Calculated properties

compound	symmetry	system	theory	remark	surface energy γ [J m⁻²]
CoO2Tl	#36	(130)-oriented surface	r²SCAN	-	0.40
Mg4O24Tc5V7	#146	(11-20)-oriented surface	r²SCAN	-	1.52
Mn2Al5	P4/mbm	(110) surface	r²SCAN	-	1.41
Mg2(CH2O2N)(BO3)	Ama2	(010) surface	r²SCAN	-	0.53
HHfMnSi	#129	(103)-oriented surface	r²SCAN	-	1.65
Ca2O7RuSb	#74	(110)-oriented surface	r²SCAN	-	1.33
FeSi2	P4/mmm	(101) surface	r²SCAN	-	1.67
CrMg2O4	#227	(311)-oriented surface	r²SCAN	may be polar	1.61